First-principles data

Q: What does r2SCAN give for Zr5Mo [C2/m] (+2.4% biaxial strain in the (001) plane)?
A: The longest distance from Zr to its first shell of neighbours is 3.615 Å and the strain normal to the (001) plane is -2.276 %.

Q: What does r2SCAN+rVV10+SOC give for Au2AsPSe8 [P1]?
A: The hole mass (harmonic mean over directions) is 1.917 m_e.

Task: estimate the r2SCANh result for LaCuSnS3 [P21/m].
Answer: calculated band gap 2.00 eV

Q: What does PBEsol give for In5Al2As5Bi2 [R3m]?
A: The formation energy is -0.12 eV per atom.